First-principles data

cubic tantalum monocarbide, (110) in-plane biaxial strain of +1.6% | DFT (LDA) | calculated bandgap 0.0 eV
Au2CuSn in R3m, -1% biaxial strain in the (10-10) plane | SG4 (remark: doubtful) | strain energy 0.877 meV atom⁻¹